Computed values

Within HSE06, a (100) film of Hf4TiC5 (about 7 Å thick ({310} on the underlying cubic axes), with B for the outermost C) is found to have a calculated bandgap of 0.00 eV.